{"compound": "rutile SnO2", "system": "In dopant on a Sn site (In_Sn), charge +1, spin 1, about C2v symmetry, nucleus: Sn with 6 O at 2.05 to 2.08 Å, 4.79 Å from the atom with the most spin, mean of 4 alike", "method": "DD-PBE0 on HSE06 geometries", "remark": "the isotropic part lacks core polarization", "isotropic ¹¹⁹Sn hyperfine coupling constant A_iso [MHz]": 8.53, "axial component b of the tin-119 hyperfine tensor (A∥ = A_iso + 2b) [MHz]": -0.47}